DFT results

amorphous gallium-zinc oxide (2:1 Ga:Zn), O atom (neighbours Ga at 1.77 Å (which has 4 O), Ga at 1.85 Å (3 O), Zn at 2.20 Å (5 O); 3.14 Å from the defect) at an O vacancy (charge 0; the missing O was bonded to 2 Ga and 2 Zn; nearest metals Ga at 1.6 Å, Ga at 1.8 Å, Zn at 2.5 Å, Zn at 2.6 Å and Zn at 2.8 Å), 1 eV smearing, energy calibration from the experimental ZnO peak position / LAK with a full core hole on r2SCAN geometries (remark: such values missed their lab check; a learned potential made the glass) / oxygen K-edge XAS onset (0.25 Mb cross-section threshold) 531.49 eV / intensity-weighted mean energy of the O K-edge absorption (528–548 eV) 538.88 eV / energy of the 1st of 4 peaks in the oxygen K-edge X-ray absorption spectrum 533.7 eV / hν at the 2nd of 4 O K-edge absorption maxima 535.7 eV / O K-edge absorption peak energy (3rd of 4 peaks) 538.1 eV / energy position of peak 4 of 4 in the O K-edge X-ray absorption near-edge structure 546.6 eV
amorphous In-Zn oxide (In:Zn = 1:5), O atom (neighbours Zn at 1.91 Å (which has 3 O), Zn at 1.93 Å (4 O), Zn at 2.02 Å (4 O), Zn at 2.03 Å (4 O)), defect-free, quenched sample 4, 1 eV broadening, energy scale calibrated to ZnO's measured peak / r2SCAN with a full core hole (remark: such values missed their lab check; a learned potential made the glass) / oxygen K-edge XAS onset (0.25 Mb cross-section threshold) 531.96 eV / intensity-weighted mean energy of the O K-edge absorption (528–548 eV) 538.75 eV / energy of the 1st of 2 peaks in the oxygen K-edge X-ray absorption spectrum 534.6 eV / hν at the 2nd of 2 O K-edge absorption maxima 538.3 eV
a-InGaZnO$_4$ at a low density of 5.24 g/cm³, O atom (neighbours Ga at 1.84 Å (which has 4 O), In at 2.08 Å (5 O), In at 2.18 Å (5 O)), pristine, quenched model 6, 1 eV broadening, energies calibrated against the measured ZnO peak / r2SCAN with a full core hole (remark: such values missed their lab check; a learned potential made the glass) / oxygen K-edge XAS onset (0.25 Mb cross-section threshold) 531.98 eV / intensity-weighted mean energy of the O K-edge absorption (528–548 eV) 538.27 eV / energy of the 1st of 3 peaks in the oxygen K-edge X-ray absorption spectrum 533.7 eV / hν at the 2nd of 3 O K-edge absorption maxima 536.3 eV / O K-edge absorption peak energy (3rd of 3 peaks) 546.5 eV
amorphous gallium-zinc oxide (5:1 Ga:Zn), O atom (neighbours Ga at 1.85 Å (which has 4 O), Ga at 1.91 Å (5 O), Ga at 2.00 Å (5 O)), pristine, quenched model 4, 1 eV broadening, energies calibrated against the measured ZnO peak / LAK with a full core hole on r2SCAN geometries (remark: such values missed their lab check; a learned potential made the glass) / oxygen K-edge XAS onset (0.25 Mb cross-section threshold) 532.89 eV / intensity-weighted mean energy of the O K-edge absorption (528–548 eV) 538.76 eV / energy of the 1st of 3 peaks in the oxygen K-edge X-ray absorption spectrum 534.8 eV / hν at the 2nd of 3 O K-edge absorption maxima 538.7 eV / O K-edge absorption peak energy (3rd of 3 peaks) 541.5 eV
amorphous indium-gallium oxide (1:2 In:Ga), O atom (neighbours Ga at 1.85 Å (which has 5 O), Ga at 1.89 Å (5 O), In at 2.28 Å (5 O)), pristine, quenched model 3, 1 eV broadening, energies calibrated against the measured ZnO peak / LAK with a full core hole on r2SCAN geometries (remark: such values missed their lab check; a learned potential made the glass) / oxygen K-edge XAS onset (0.25 Mb cross-section threshold) 532.41 eV / intensity-weighted mean energy of the O K-edge absorption (528–548 eV) 538.81 eV / energy of the 1st of 4 peaks in the oxygen K-edge X-ray absorption spectrum 534.1 eV / hν at the 2nd of 4 O K-edge absorption maxima 536.0 eV / O K-edge absorption peak energy (3rd of 4 peaks) 538.4 eV / energy position of peak 4 of 4 in the O K-edge X-ray absorption near-edge structure 544.7 eV
amorphous indium-zinc oxide (2:1 In:Zn), O atom (neighbours Zn at 1.89 Å (which has 4 O), In at 2.11 Å (6 O), In at 2.18 Å (6 O), In at 2.27 Å (6 O)), pristine, quenched model 7, 1 eV broadening, energies calibrated against the measured ZnO peak / r2SCAN with half a core hole (remark: such values missed their lab check; a learned potential made the glass) / oxygen K-edge XAS onset (0.25 Mb cross-section threshold) 531.77 eV / intensity-weighted mean energy of the O K-edge absorption (528–548 eV) 538.80 eV / energy of the 1st of 3 peaks in the oxygen K-edge X-ray absorption spectrum 533.5 eV / hν at the 2nd of 3 O K-edge absorption maxima 538.6 eV / O K-edge absorption peak energy (3rd of 3 peaks) 542.7 eV
amorphous indium-zinc oxide (1:1 In:Zn), O atom (neighbours Zn at 2.10 Å (which has 4 O), In at 2.19 Å (5 O), Zn at 2.21 Å (5 O), In at 2.30 Å (6 O); 2.35 Å from the defect) at an O vacancy (charge +2; the missing O was bonded to 2 In and 2 Zn; nearest metals Zn at 2.1 Å, In at 2.3 Å, Zn at 2.5 Å, In at 3.0 Å and In at 3.6 Å), 1 eV smearing, energy calibration from the experimental ZnO peak position / r2SCAN with a full core hole (remark: such values missed their lab check; a learned potential made the glass; includes a lasting rearrangement of the glass) / oxygen K-edge XAS onset (0.25 Mb cross-section threshold) 531.13 eV / intensity-weighted mean energy of the O K-edge absorption (528–548 eV) 537.85 eV / energy of the 1st of 2 peaks in the oxygen K-edge X-ray absorption spectrum 532.9 eV / hν at the 2nd of 2 O K-edge absorption maxima 539.3 eV
amorphous indium-gallium oxide (2:1 In:Ga), O atom (of a hydroxyl; neighbours Ga at 1.91 Å (which has 4 O), Ga at 1.95 Å (5 O); H at 1.016 Å; 1.02 Å from the defect) at interstitial H (charge +1; as a hydroxyl; nearest metals Ga at 2.3 Å, Ga at 2.5 Å, In at 2.7 Å, In at 3.1 Å and In at 3.3 Å), 1 eV smearing, energy calibration from the experimental ZnO peak position / r2SCAN with a full core hole (remark: such values missed their lab check; a learned potential made the glass; includes a lasting rearrangement of the glass) / oxygen K-edge XAS onset (0.25 Mb cross-section threshold) 533.68 eV / intensity-weighted mean energy of the O K-edge absorption (528–548 eV) 540.02 eV / energy of the 1st of 3 peaks in the oxygen K-edge X-ray absorption spectrum 535.2 eV / hν at the 2nd of 3 O K-edge absorption maxima 536.5 eV / O K-edge absorption peak energy (3rd of 3 peaks) 539.4 eV
amorphous gallium-zinc oxide (1:5 Ga:Zn), O atom (neighbours Ga at 1.89 Å (which has 4 O), Zn at 1.92 Å (3 O), Zn at 2.06 Å (4 O), Zn at 2.29 Å (4 O); 2.72 Å from the defect) at an O vacancy (charge +2; the missing O was bonded to 1 Ga and 3 Zn; nearest metals Zn at 2.0 Å, Zn at 2.4 Å, Zn at 2.6 Å, Ga at 2.6 Å and Zn at 3.0 Å), 1 eV smearing, energy calibration from the experimental ZnO peak position / r2SCAN with half a core hole (remark: such values missed their lab check; a learned potential made the glass) / oxygen K-edge XAS onset (0.25 Mb cross-section threshold) 532.04 eV / intensity-weighted mean energy of the O K-edge absorption (528–548 eV) 538.59 eV / energy of the 1st of 3 peaks in the oxygen K-edge X-ray absorption spectrum 534.8 eV / hν at the 2nd of 3 O K-edge absorption maxima 537.3 eV / O K-edge absorption peak energy (3rd of 3 peaks) 543.1 eV
amorphous In-Ga-Zn oxide (In:Ga:Zn = 2:3:1), mean spectrum of 8 random O atoms, defect-free, quenched sample 4, 1 eV broadening, energy scale calibrated to ZnO's measured peak / r2SCAN with half a core hole (remark: such values missed their lab check; a learned potential made the glass) / oxygen K-edge XAS onset (0.25 Mb cross-section threshold) 532.08 eV / intensity-weighted mean energy of the O K-edge absorption (528–548 eV) 538.92 eV / energy of the sole O K-edge XANES peak 537.6 eV
amorphous 5:1:6 indium-gallium-zinc oxide, O atom (of those within 4 Å) whose 1s level changes most at an O vacancy (charge +2) / LAK with a full core hole on r2SCAN geometries (remark: such values missed their lab check; a learned potential made the glass; some sites aren't minima in HSE06; some sites include a lasting rearrangement of the glass) / ⟨E$_{onset}$⟩ of the O K edge (mean of 28 sites, σ$_{abs}$ = 0.25 Mb, broadening 1 eV, aligned to exp. ZnO peak) 531.35 eV / photon energy at which the O K-edge absorption cross-section rises to 0.25 Mb (lowest of 28 sites, 1 eV broadening, calibrated on the experimental ZnO peak) 530.26 eV / maximum O K-edge absorption onset over 28 sites (cross-section threshold 0.25 Mb, 1 eV broadening, calibrated to the measured ZnO peak) 532.18 eV / 1σ spread in the O K-edge onset energy across 28 sites 0.50 eV / O K-edge XANES onset at 0.25 Mb (mean of the 3 sites with 2 In and 1 Zn nearest neighbours, broadened by 1 eV, energy scale aligned to the measured ZnO peak) 530.93 eV / O K-edge onset for O bonded to 4 In (σ = 0.25 Mb, 1 eV broadening, calibrated to expt. ZnO peak, avg. of 3 sites) 530.88 eV
amorphous gallium-zinc oxide (1:2 Ga:Zn), O atom (neighbours Ga at 1.81 Å (which has 4 O), Ga at 1.83 Å (4 O), Zn at 1.99 Å (4 O)), pristine, quenched model 1, 1 eV broadening, energies calibrated against the measured ZnO peak / r2SCAN with a full core hole (remark: such values missed their lab check; a learned potential made the glass) / oxygen K-edge XAS onset (0.25 Mb cross-section threshold) 532.75 eV / intensity-weighted mean energy of the O K-edge absorption (528–548 eV) 538.58 eV / energy of the 1st of 4 peaks in the oxygen K-edge X-ray absorption spectrum 535.3 eV / hν at the 2nd of 4 O K-edge absorption maxima 538.5 eV / O K-edge absorption peak energy (3rd of 4 peaks) 543.2 eV / energy position of peak 4 of 4 in the O K-edge X-ray absorption near-edge structure 547.0 eV
amorphous Ga-Zn oxide (Ga:Zn = 1:1), O atom (neighbours Ga at 1.84 Å (which has 4 O), Ga at 1.85 Å (4 O), Zn at 1.98 Å (4 O)), defect-free, quenched sample 1, 1 eV broadening, energy scale calibrated to ZnO's measured peak / r2SCAN with half a core hole (remark: such values missed their lab check; a learned potential made the glass) / oxygen K-edge XAS onset (0.25 Mb cross-section threshold) 532.85 eV / intensity-weighted mean energy of the O K-edge absorption (528–548 eV) 539.26 eV / energy of the 1st of 3 peaks in the oxygen K-edge X-ray absorption spectrum 535.3 eV / hν at the 2nd of 3 O K-edge absorption maxima 538.7 eV / O K-edge absorption peak energy (3rd of 3 peaks) 545.6 eV
amorphous indium-gallium oxide (1:5 In:Ga), O atom (neighbours Ga at 1.84 Å (which has 4 O), Ga at 1.89 Å (4 O), In at 2.10 Å (6 O)), pristine, quenched model 2, 1 eV broadening, energies calibrated against the measured ZnO peak / r2SCAN with a full core hole (remark: such values missed their lab check; a learned potential made the glass) / oxygen K-edge XAS onset (0.25 Mb cross-section threshold) 532.64 eV / intensity-weighted mean energy of the O K-edge absorption (528–548 eV) 538.82 eV / energy of the 1st of 3 peaks in the oxygen K-edge X-ray absorption spectrum 534.8 eV / hν at the 2nd of 3 O K-edge absorption maxima 538.1 eV / O K-edge absorption peak energy (3rd of 3 peaks) 546.1 eV
amorphous 3:1:2 indium-gallium-zinc oxide, O atom (neighbours Zn at 2.04 Å (which has 5 O), In at 2.10 Å (5 O), In at 2.18 Å (5 O), In at 2.28 Å (5 O); 2.36 Å from the defect) at an O vacancy (charge +2; the missing O was bonded to 4 In; nearest metals In at 2.3 Å, In at 2.4 Å, In at 2.5 Å, In at 2.6 Å and Ga at 3.5 Å), 1 eV smearing, energy calibration from the experimental ZnO peak position / LAK with a full core hole on r2SCAN geometries (remark: such values missed their lab check; a learned potential made the glass) / oxygen K-edge XAS onset (0.25 Mb cross-section threshold) 531.39 eV / intensity-weighted mean energy of the O K-edge absorption (528–548 eV) 538.43 eV / energy of the 1st of 5 peaks in the oxygen K-edge X-ray absorption spectrum 532.7 eV / hν at the 2nd of 5 O K-edge absorption maxima 535.7 eV / O K-edge absorption peak energy (3rd of 5 peaks) 538.9 eV / energy position of peak 4 of 5 in the O K-edge X-ray absorption near-edge structure 542.6 eV
amorphous indium-zinc oxide (1:2 In:Zn), O atom (neighbours Zn at 1.99 Å (which has 4 O), In at 2.09 Å (6 O), In at 2.11 Å (5 O), In at 2.43 Å (6 O)), pristine, quenched model 7, 1 eV broadening, energies calibrated against the measured ZnO peak / r2SCAN with a full core hole (remark: such values missed their lab check; a learned potential made the glass) / oxygen K-edge XAS onset (0.25 Mb cross-section threshold) 531.45 eV / intensity-weighted mean energy of the O K-edge absorption (528–548 eV) 538.55 eV / energy of the 1st of 4 peaks in the oxygen K-edge X-ray absorption spectrum 532.6 eV / hν at the 2nd of 4 O K-edge absorption maxima 534.4 eV / O K-edge absorption peak energy (3rd of 4 peaks) 538.0 eV / energy position of peak 4 of 4 in the O K-edge X-ray absorption near-edge structure 545.3 eV
amorphous indium-zinc oxide (5:1 In:Zn), O atom (neighbours In at 2.10 Å (which has 6 O), In at 2.15 Å (5 O), In at 2.29 Å (5 O), In at 2.42 Å (6 O)), pristine, quenched model 5, 1 eV broadening, energies calibrated against the measured ZnO peak / r2SCAN with half a core hole (remark: such values missed their lab check; a learned potential made the glass) / oxygen K-edge XAS onset (0.25 Mb cross-section threshold) 531.17 eV / intensity-weighted mean energy of the O K-edge absorption (528–548 eV) 538.11 eV / energy of the 1st of 4 peaks in the oxygen K-edge X-ray absorption spectrum 533.5 eV / hν at the 2nd of 4 O K-edge absorption maxima 539.4 eV / O K-edge absorption peak energy (3rd of 4 peaks) 541.1 eV / energy position of peak 4 of 4 in the O K-edge X-ray absorption near-edge structure 546.2 eV
amorphous indium-zinc oxide (1:3 In:Zn), O atom (neighbours Zn at 1.93 Å (which has 4 O), Zn at 1.97 Å (4 O), In at 2.15 Å (5 O), In at 2.24 Å (6 O)), pristine, quenched model 6, 1 eV broadening, energies calibrated against the measured ZnO peak / r2SCAN with a full core hole (remark: such values missed their lab check; a learned potential made the glass) / oxygen K-edge XAS onset (0.25 Mb cross-section threshold) 532.39 eV / intensity-weighted mean energy of the O K-edge absorption (528–548 eV) 538.17 eV / energy of the 1st of 2 peaks in the oxygen K-edge X-ray absorption spectrum 534.6 eV / hν at the 2nd of 2 O K-edge absorption maxima 546.5 eV
amorphous In-Ga-Zn oxide (In:Ga:Zn = 2:1:3), O atom (neighbours In at 2.12 Å (which has 6 O), In at 2.13 Å (6 O), In at 2.21 Å (6 O), In at 2.26 Å (6 O)), defect-free, quenched sample 7, 1 eV broadening, energy scale calibrated to ZnO's measured peak / r2SCAN with a full core hole (remark: such values missed their lab check; a learned potential made the glass) / oxygen K-edge XAS onset (0.25 Mb cross-section threshold) 531.82 eV / intensity-weighted mean energy of the O K-edge absorption (528–548 eV) 538.09 eV / energy of the 1st of 3 peaks in the oxygen K-edge X-ray absorption spectrum 533.6 eV / hν at the 2nd of 3 O K-edge absorption maxima 538.0 eV / O K-edge absorption peak energy (3rd of 3 peaks) 540.3 eV
amorphous indium-gallium oxide (1:1 In:Ga), O atom (neighbours Ga at 2.00 Å (which has 5 O), In at 2.09 Å (5 O), In at 2.13 Å (6 O)), pristine, quenched model 7, 1 eV broadening, energies calibrated against the measured ZnO peak / r2SCAN with half a core hole (remark: such values missed their lab check; a learned potential made the glass) / oxygen K-edge XAS onset (0.25 Mb cross-section threshold) 531.50 eV / intensity-weighted mean energy of the O K-edge absorption (528–548 eV) 538.63 eV / energy of the 1st of 3 peaks in the oxygen K-edge X-ray absorption spectrum 533.4 eV / hν at the 2nd of 3 O K-edge absorption maxima 535.2 eV / O K-edge absorption peak energy (3rd of 3 peaks) 538.1 eV
amorphous 1:4:1 indium-gallium-zinc oxide, O atom (neighbours Ga at 1.84 Å (which has 4 O), Ga at 1.87 Å (4 O), Ga at 2.13 Å (6 O)), pristine, quenched model 8, 1 eV broadening, energies calibrated against the measured ZnO peak / r2SCAN with half a core hole (remark: such values missed their lab check; a learned potential made the glass) / oxygen K-edge XAS onset (0.25 Mb cross-section threshold) 532.49 eV / intensity-weighted mean energy of the O K-edge absorption (528–548 eV) 539.11 eV / energy of the 1st of 5 peaks in the oxygen K-edge X-ray absorption spectrum 534.4 eV / hν at the 2nd of 5 O K-edge absorption maxima 536.8 eV / O K-edge absorption peak energy (3rd of 5 peaks) 540.0 eV / energy position of peak 4 of 5 in the O K-edge X-ray absorption near-edge structure 541.6 eV
amorphous In-Ga-Zn oxide (In:Ga:Zn = 3:1:1), O atom (neighbours Ga at 1.83 Å (which has 4 O), Zn at 1.95 Å (4 O), In at 2.08 Å (5 O)), defect-free, quenched sample 8, 1 eV broadening, energy scale calibrated to ZnO's measured peak / r2SCAN with a full core hole (remark: such values missed their lab check; a learned potential made the glass) / oxygen K-edge XAS onset (0.25 Mb cross-section threshold) 532.06 eV / intensity-weighted mean energy of the O K-edge absorption (528–548 eV) 538.69 eV / energy of the 1st of 3 peaks in the oxygen K-edge X-ray absorption spectrum 533.8 eV / hν at the 2nd of 3 O K-edge absorption maxima 535.5 eV / O K-edge absorption peak energy (3rd of 3 peaks) 543.9 eV